Computed values

Compound & Space group & System & Theory & Remark & Result \\
\hline
Ti$_4$Si$_3$Ge & P2/m, #10 & As substituting for Si (site 1 of 3), 16.7% As & PBEsol+DMFT & - & largest long-lived d-shell local moment in the paramagnetic state 0.132 μ_B; largest instantaneous d-shell moment m$_{inst}$ 1.610 μ_B \\
Ti$_4$NbN$_4$ & I4/m, #87 & neutral missing Ti atom, 36-atom cell, from the pure elements & HSE06 & doubtful: it includes the strain energy of another functional's geometry & E$_{form}$ 3.89 eV \\